DFT results

[r2SCAN+rVV10//rev-vdW-DF2] dissociation of adsorbed CH3C(CH3)CH3 into adsorbed CH3C(CH2)CH3 and H on Ru(0001) (remark: the same calculation in rev-vdW-DF2 missed its lab check; the saddle is mainly another motion than the bond's breaking): activation barrier relative to the adsorbed reactant = 0.37 eV
[r2SCAN+rVV10//rev-vdW-DF2] bond-breaking step MoO2Cl2* → MoO2Cl* + Cl* on chlorine-precovered molybdenum (110), 8.0 Cl nm⁻², A = 1.12 nm² (remark: the same calculation in rev-vdW-DF2 missed its lab check on clean surfaces' barriers; the layer rearranges into a higher form than its reference, and a lower one may exist): activation barrier relative to the adsorbed reactant = 0.53 eV, transition-state energy referenced to the vapor-phase reactant = -1.48 eV, ΔΔE_TS (covered − clean, each vs. gas phase) = 3.57 eV